Simulation summary

Compound; Symmetry; Case; Theory; Calculated band gap [eV]
Rb2Li2TeSe3; P3m1, No. 156; at 0.5 GPa; GLLB-SC; 1.8